Calculated properties

With LAK on r2SCAN geometries, we obtain for an O atom (bonded to 2 In and 1 Ga at 1.84 to 2.18 Å) in amorphous InGaZnO4 of low density (5.24 g/cm³) (defect-free, quenched sample 6) (remark: such values missed their lab check; a learned potential made the glass) an electric quadrupole coupling constant C_Q of the O-17 nucleus of 3.12 MHz.